reaction Ru(Me-amd)* + O* → Ru(CH3NC(CH2)NCH3)* + OH* on Ru(10-11), Me-amd: N,N'-dimethylacetamidinate; rev-vdW-DF2 (remark: this method puts whole depositions too far uphill); reaction energy (each species adsorbed separately): 0.25 eV